First-principles data

Sn2Hf2S7Se [Pm], neutral Se_Sn center (next to 6 S), 24 atoms per supercell / rVV10 / computed energy gap between occupied and unoccupied states 0.000 eV